Calculated properties

We ran SevenNet-l3i5 (machine-learned potential) on the (001) tetragonal Mo1 W6 surface [I4/mmm] (11.0 Å thick) and found that its surface energy γ is 5.90 J/m².
We ran r2SCAN+rVV10 on the (100) orthorhombic dicobalt germanide surface [Pnma] (9.9 Å thick) (remark: doubtful: it includes the strain energy of another functional's geometry) and found that its surface energy γ is 1.80 J/m².
We ran optB88-vdW on the (10-10) surface of PdRhSe3 [R-3] (3.7 Å film) (remark: doubtful: it includes the strain energy of another functional's geometry) and found that its surface energy γ is 0.60 J/m².
We ran DFT-LDA on the (010) monoclinic B2 Mo1 Ni1 surface [P21/m] (6.0 Å thick) (remark: doubtful: it includes the strain energy of another functional's geometry) and found that its surface energy γ is 3.74 J/m².
When the (110) tetragonal Au1 Sb2 Sn1 surface [I-42d] (4.5 Å thick) is calculated with HISS (remark: doubtful: it includes the strain energy of another functional's geometry), the surface energy γ is 0.49 J/m².
When the (110) cubic Cr1 Mn2 Si1 surface [Fm-3m] (3.9 Å thick) is calculated with SevenNet-l3i5 (machine-learned potential), the surface energy γ is 2.50 J/m².
When the (101) tetragonal Ca1 Ir2 Zn4 surface [I4/mmm] (8.2 Å thick) is calculated with DFT-LDA (remark: doubtful: it includes the strain energy of another functional's geometry), the surface energy γ is 2.20 J/m².
When the (11-20) rhombohedral As2 Hf1 Mg1 surface [R-3m] (9.5 Å thick) is calculated with SevenNet-l3i5 (machine-learned potential), the surface energy γ is 0.94 J/m².
When the (100) surface of CoPtCu2 [I-4m2] (3.7 Å film) is calculated with EAM (force field), the surface energy γ is 2.27 J/m².
When the (11-20) rhombohedral Ca4 La1 surface [R-3m] (7.6 Å thick) is calculated with HSE06 hybrid DFT (remark: doubtful: it includes the strain energy of another functional's geometry), the surface energy γ is 0.57 J/m².
When the (100) surface of La2Ni2Sn [P4/mbm] (3.7 Å film) is calculated with PET-OMat-S (machine-learned potential), the surface energy γ is 0.91 J/m².
When the (010) monoclinic Al6 Mo1 Nb1 surface [C2/m] (9.7 Å thick) is calculated with SevenNet-0 (machine-learned potential), the surface energy γ is 1.37 J/m².